Computed values

ordered Zr0.2Ti0.8N (space group I4/m), phosphorus substituting for nitrogen (P_{N}) (next to 5 Ti and 1 Zr), 1 in 15 by DFT-LDA → density of electronic states g(E) within roughly 0.4 eV on either side of the Fermi level 0.432 states/eV per atom
Ti2GaC MAX phase, copper substituting for gallium (Cu_{Ga}), 25% Cu by r²SCAN → density of electronic states g(E) within roughly 0.4 eV on either side of the Fermi level 0.476 states/eV per atom
RhNiSi2 (space group P4mm), Pt substituting for Ni, 1 in 8 by GGA-PBEsol → density of electronic states g(E) within roughly 0.4 eV on either side of the Fermi level 0.374 states/eV per atom
NiZn5 (space group Amm2) by DFT-LDA → density of electronic states g(E) within roughly 0.4 eV on either side of the Fermi level 0.310 states/eV per atom
Sc2Pt2Ga (space group Immm), Si substituting for Ga, 1 in 6 by HSE → density of electronic states g(E) within roughly 0.4 eV on either side of the Fermi level 0.451 states/eV per atom
YAuIn (space group P31m), neutral Au vacancy (next to 6 In and 3 Y), 27-atom cell by r2SCAN+SOC → density of electronic states g(E) within roughly 0.4 eV on either side of the Fermi level 0.433 states/eV per atom
ordered Sn0.6Ge0.4 (space group Cm), arsenic substituting for germanium (As_{Ge}) (next to 3 Ge and 1 Sn), 1 in 12 by r²SCAN → density of electronic states g(E) within roughly 0.4 eV on either side of the Fermi level 0.113 states/eV per atom
r-TiAl2, nickel substituting for aluminum (Ni_{Al}) (next to 8 Al and 4 Ti), 1 in 16 by GGA-PBEsol → density of electronic states g(E) within roughly 0.4 eV on either side of the Fermi level 0.498 states/eV per atom
ThSi2-type YSi2 (space group I41/amd), Al substituting for Si, 1 in 20 by GGA-PBEsol → density of electronic states g(E) within roughly 0.4 eV on either side of the Fermi level 0.427 states/eV per atom
NbW3 (space group P42/mmc), manganese substituting for niobium (Mn_{Nb}), 1 in 8 by GGA-PBEsol → density of electronic states g(E) within roughly 0.4 eV on either side of the Fermi level 0.631 states/eV per atom
ordered WVS3.5Se0.5 (space group P3m1), neutral vacant vanadium site (Va_{V}) (next to 6 S), 36-atom cell by HSE06+D3(BJ) → density of electronic states g(E) within roughly 0.4 eV on either side of the Fermi level 0.085 states/eV per atom, largest single-site spin moment (m_max) 1.089 μ_B
ZrRuCo2B (space group P4/mmm), neutral Co vacancy, 30-atom cell by r²SCAN → density of electronic states g(E) within roughly 0.4 eV on either side of the Fermi level 0.376 states/eV per atom, spin polarisation in the vicinity of the Fermi level -25.45 %, net spin magnetisation per cell 6.474 μ_B, largest single-site spin moment (m_max) 1.087 μ_B